First-principles data

We ran DD-PBE0 on HSE06 geometries on As on C's site next to Mg on C's site in C (Fd-3m) (charge 0, spin 1/2, about C3v symmetry) and found that its integrated spin density summed over all As sites is 0.24 electrons, its integrated spin density summed over all C sites is 0.71 electrons and its integrated spin density summed over all Mg sites is 0.04 electrons. When a nearest-neighbor As$_\text{Si}$–Ga$_\text{Si}$ pair in alpha-quartz silicon dioxide (q = +1, S = 1/2, approximately C1 symmetry) is calculated with PBEsol on HSE06 geometries (remark: HSE06, which gave the structure, may spread the hole too far), the integrated spin density summed over all As sites is 0.00 electrons, the integrated spin density summed over all Ga sites is -0.01 electrons, the integrated spin density summed over all O sites is 1.02 electrons and the integrated spin density summed over all Si sites is -0.01 electrons. When a nearest-neighbor As$_\text{Ge}$–N$_\text{O}$ pair in argutite (germanium oxide) (+1 charge state, S = 1/2, symmetry close to Cs) is calculated with r2SCAN on HSE06 geometries, the integrated spin density summed over all As sites is -0.01 electrons, the integrated spin density summed over all Ge sites is -0.02 electrons, the integrated spin density summed over all N sites is 0.86 electrons and the integrated spin density summed over all O sites is 0.16 electrons. We ran DFT-HSE06 on a nearest-neighbor As$_\text{N}$–Li$_\text{Ga}$ pair in alpha-gallium(III) nitride (charge state -1, total spin 1/2, approximate point group C3v) and found that its integrated spin density summed over all As sites is 0.47 electrons, its integrated spin density summed over all Ga sites is 0.10 electrons, its integrated spin density summed over all Li sites is 0.04 electrons and its integrated spin density summed over all N sites is 0.39 electrons. When a nearest-neighbor Zn$_\text{Ga}$–V$_\text{As}$ pair in zinc-blende gallium(III) arsenide (#216) (-1 charge state, S = 1/2, symmetry close to Cs) is calculated with r2SCAN on HSE06 geometries (remark: this charge is never the stable one), the integrated spin density summed over all As sites is 0.35 electrons, the integrated spin density summed over all Ga sites is 0.65 electrons and the integrated spin density summed over all Zn sites is 0.00 electrons.